When the Cu + Cl⁺ dissociation channel of gas-phase CuCl⁺ is calculated with ωB97M-V//ωB97X-D3(BJ) (remark: not checked against measurements), the E_diss at 0 K is 6.74 eV.